Simulation summary

Task: estimate the r2SCAN meta-GGA result for CsVN2 (No. 227).
Answer: B0 116 GPa

Task: estimate the r2SCAN meta-GGA result for WRh7 (No. 225).
Answer: B0 296 GPa

Task: estimate the r2SCAN meta-GGA result for scheelite-type strontium molybdate (No. 88).
Answer: B0 73 GPa
Experiment gives it a bulk modulus of 73 GPa.

Q: What does r2SCAN+rVV10 give for Ga2SiSe (No. 122)?
A: The B0 is 66 GPa.

Task: estimate the r2SCAN+rVV10 result for Sc5Pb3 (No. 193).
Answer: B0 75 GPa

Q: What does r2SCAN+rVV10 give for Mo3Ni3N (No. 227)?
A: The B0 is 295 GPa.

Task: estimate the r2SCAN+rVV10 result for CdZn3Se4 (No. 31).
Answer: B0 64 GPa

Q: What does r2SCAN meta-GGA give for Al2TeSe2 (No. 9)?
A: The B0 is 31 GPa.

Q: What does r2SCAN+rVV10 give for BaAlGe (No. 187)?
A: The B0 is 50 GPa.

Task: estimate the r2SCAN meta-GGA result for CsUO3F (P21/m).
Answer: B0 33 GPa

Q: What does r2SCAN meta-GGA give for Gd2S3-type scandia?
A: The B0 is 182 GPa.
Measurements on Sc2O3 (Ia-3) find a bulk modulus of 154 GPa.

Q: What does r2SCAN meta-GGA give for La3Mo4O16F (P-1)?
A: The B0 is 64 GPa.

Task: estimate the r2SCAN+rVV10 result for Tl2ThTe3 (No. 12).
Answer: B0 31 GPa

Q: What does r2SCAN meta-GGA give for Cu2GaO2(BO3) (No. 14)?
A: The B0 is 153 GPa.

Task: estimate the r2SCAN meta-GGA result for Ni2MnTe3 (P63/mmc).
Answer: B0 62 GPa

Q: What does r2SCAN meta-GGA give for LiRuP (No. 129)?
A: The B0 is 89 GPa.